Calculated properties

chalcopyrite MgP2Sn by r2SCAN+rVV10 → lattice thermal conductivity along the most conductive direction at room temperature (BTE, r2SCAN) 20.31 W/m·K
CaBi2Se4 (space group Pnma), temperature: 300 by r2SCAN → lattice thermal conductivity along the most conductive direction at room temperature (BTE, r2SCAN) 0.91 W/m·K, directionally averaged lattice thermal conductivity κl at room temperature for a monoisotopic composition (Peierls–Boltzmann equation, r2SCAN) 0.65 W/m·K, τ_4ph⁻¹/τ_tot⁻¹ for heat-carrying modes (r2SCAN-BTE, T = 300 K) 9.3 %, cutoff MFP giving half of the total lattice thermal conductivity at room temperature by the BTE with the r2SCAN meta-GGA 5.4 nm, lattice thermal conductivity along the a axis at room temperature from the Boltzmann transport equation with r2SCAN 0.51 W/m·K, κL along b at room temperature (r2SCAN, phonon BTE) 0.91 W/m·K